amorphous SiO2 with a surface F coverage of 4.1 nm⁻², etch step (*O)SiF3 + CH3F(g) → *OCH3 + SiF4(g) (CH3F breaking the last Si-O back bond; once the site has reacted with 2 HF), initial coordination shell of the reacting Si: 3 F at 1.56, 1.57 and 1.57 Å plus 1 O at 1.60 Å, scissile bond 1.60 Å, supercell area 1.45 nm²
functional: r²SCAN+rVV10
remark: one edge is a state of the slab's back; one patch of a glass that a learned potential made; one site of one small amorphous model; the surface is metastable, as it has a lower form
slab HOMO energy vs. vacuum before the reaction step: -8.70 eV
LUMO level of the slab before the etch step (E_vac = 0): -2.14 eV
highest occupied energy level of the slab relative to vacuum after the reaction step and removal of any gaseous product: -8.03 eV